rev-vdW-DF2//r2SCAN+rVV10 gives the reaction Et2S → C2H5S* + C2H5* (Et2S = diethyl sulfide) on bare TiN(100) surface (1.16 nm² surface unit cell) (remark: r2SCAN+rVV10 missed its lab check on barriers) a surface reaction barrier starting from the adsorbed state of 1.16 eV and an E_TS − E(separated reactants) of 0.22 eV.
r2SCAN+rVV10 gives bis(tert-butylimido)bis(dimethylamido)molybdenum adsorbed on a full inhibitor layer of aniline (bound by aniline + OH* → C6H6N* + H2O; 4.5 per nm²), less one molecule per cell, on amorphous Al2O3 film surface with an areal OH density of 7.2/nm² (1.11 nm² surface unit cell) (remark: crowded by its periodic images; one patch of a glass that a learned potential made; the slab has a lower form) a closest-contact distance r_min from adsorbate H to inhibitor H of 2.25 Å, a h(Mo) of the precursor above the uppermost heavy atom of the unperturbed layer of 3.3 Å and a sum of the Bader net atomic charges over the adsorbed molecule of -0.01 e.
scalar-relativistic LDA predicts that a free pair of neutral zinc and thallium atoms (CM-frame energies, classical scattering off the repulsive wall of the lowest electronic state found) (remark: not checked against measurements) has a momentum-transport cross section for collisions at 100 eV of 4.77 Å², a momentum-transport cross section for collisions at 300 eV of 3.09 Å², a momentum-transport cross section for collisions at 1000 eV of 1.73 Å² and a momentum-transport cross section for collisions at 3000 eV of 0.963 Å².
r2SCAN+rVV10//rev-vdW-DF2 predicts that the reaction CH2OH* → CHOH* + H* on Si-terminated MnP-type RhSi(011) (axes b < a < c) (remark: the same calculation in rev-vdW-DF2 missed its lab check) has an intrinsic activation energy of the surface step, from the adsorbed reactant of 0.86 eV.
r2SCAN+rVV10 predicts that an F atom (bonded to C; one of 6 alike) of intact adsorbed hexafluoroacetylacetone (enol) on Ru(0001) with one hcp-bound O atom per four top-layer Ru atoms (2×2 periodicity) (adsorption density 0.99 nm⁻²) has a bonded F–C distance of 1.34 Å and a vertical position with respect to the top non-H surface atom prior to adsorption of 2.8 Å.
RPBE//rev-vdW-DF2 predicts that the reaction CH3Cl* → CH3* + Cl* on Ru/Si-terminated CsCl-type RuSi(110) (remark: not checked against measurements) has a reaction energy with each species adsorbed separately of -0.35 eV.
r²SCAN predicts that Bi-doped polar orthorhombic HfO2 (Pca2₁) with Bi on 6.25% of cation sites and charge-compensating vacancies on 1.56% of O sites (no applied stress, random alloy modelled by one Hf30Bi2O63 SQS, single-domain, axis convention: 1 the longest axis, 3 parallel to P on the fluorite-referenced branch) (remark: not checked against measurements) has a C11 of 344 GPa, a C22 of 378 GPa, a C33 of 381 GPa, a C23 of 125 GPa, a C13 of 101 GPa and a C12 of 131 GPa.
r2SCAN+rVV10 gives a cluster of 2 Ag atoms on α-cristobalite SiO2(101) with 4.9 surface F per nm² (minimum-energy configuration found, non-reacted with the surface) (remark: this method missed its lab check) an average adatom–adatom binding energy per atom of the cluster, isolated-adatom reference (positive = attractive) of 0.89 eV, a dissociation energy for loss of one atom as an isolated adatom of 1.77 eV, an E/atom above the bulk metal of 2.04 eV and a per-atom atomisation energy of the adsorbed cluster into gas-phase atoms, leaving the clean slab of 1.13 eV.
r²SCAN predicts that polar orthorhombic (Pca21) ZrO2 ((001) film at +2% biaxial strain, uniform polarization reversal with oxygen crossing the cation planes, through Pbcm) (remark: not checked against measurements) has a ferroelectric switching barrier of 157.2 meV per formula unit and a switched charge density along c divided by two (P_s) of 72.2 μC cm⁻².
scalar-relativistic r2SCAN gives a free pair of neutral phosphorus and cobalt atoms (lab energies for Co on stationary P, classical scattering off the repulsive wall of the lowest electronic state found) (remark: not checked against measurements) a nuclear stopping cross-section ε_n at an incident energy of 290 eV of 370 eV Å², a nuclear stopping cross-section ε_n at an incident energy of 871 eV of 686 eV Å², a nuclear stopping cross-section ε_n at an incident energy of 2903 eV of 1160 eV Å² and a nuclear stopping cross-section ε_n at an incident energy of 8708 eV of 1610 eV Å².
ωB97M-V on a saddle from the learned potential OrbMol-v2 predicts that the vapor-phase conversion of IrF6 and CH3 into IrF5 and CH3F by an abstraction mechanism (remark: not checked against measurements; DFT didn't confirm this saddle; strong spin-orbit coupling is left out) has a transition-state electronic energy relative to the separated reactants (triplet path) of -18.4 kJ/mol.
r2SCAN+rVV10//rev-vdW-DF2 predicts that CH3CHNCH3 adsorbed on Al-terminated RuAl(100) (remark: the same calculation in rev-vdW-DF2 missed its lab check on binding energies) has an adsorption free energy in the harmonic approximation at 200 °C and 10 Pa of 0.03 eV, an adsorption free energy in the harmonic approximation at 300 °C and 10 Pa of 0.32 eV and an adsorption free energy in the harmonic approximation at 400 °C and 10 Pa of 0.60 eV.
rev-vdW-DF2 gives inward diffusion of O at the Ta(110) surface (1.6 O atoms/nm², from its most stable site up to 2.15 Å deep to that 2.15 to 4.3 Å deep) an overall activation energy (no ZPE) of 0.84 eV, a shift in activation energy due to zero-point vibrations of -0.01 eV and a pre-exponential factor at 300 °C of 5.2e+12 s⁻¹.
PBE0-D3(BJ) gives the gas-phase reaction W(CO)5(CNMe) → W(CO)5 + CNMe (CNMe: methyl isocyanide) a d(W-C) to the leaving ligand in the reactant of 2.102 Å, a Σ(Wiberg-Mayer bond orders) to the leaving ligand of 0.67, an inverse compliance constant of the breaking bond of 207 N/m, a total Bader charge of the departing ligand in the reactant complex of -0.09 e and an electronic dissociation energy to frozen fragments of 235 kJ/mol.
harmonic transition-state theory on optB88-vdW//rev-vdW-DF2 predicts that the reaction SiH4* → SiH3* + H* on Rh(111) precovered with 1.3 acac per nm² (1.57 nm² cell, acac: acetylacetonate) (remark: the same calculation in rev-vdW-DF2 missed its lab check on clean surfaces' barriers; a bond is so stretched that an adsorbate may be little more than its pieces; an adsorbed state may be short-lived; the path may rise further; only an estimate, as no saddle converged; further bonds break past the saddle) has a log10 of the site-normalized backward rate constant in s⁻¹ at unit coverages, 300 °C of -6.4.
RPBE//r2SCAN+rVV10 predicts that the reaction InCl3(py)* + 3 H* (on O) → In vacancy holding 3 H + InCl3(py)(g) (py = pyridine) at a top In atom (originally bonded to 5 O) on clean In2O3(111) surface of the bixbyite phase (surface unit cell of 1.78 nm²) (remark: not checked against measurements; a state may be metastable; the last uptake includes an O atom's return to its site) has an energy required for desorption of the etch product of 0.48 eV.